Simulation summary

According to r2SCAN meta-GGA, Mn3Pd5 (Cmmm) has a magnetization M of 0.5 Bohr magnetons per atom. At the r2SCAN meta-GGA level, CuSe8V4 (F-43m) shows a magnetization M of 0.5 Bohr magnetons per atom.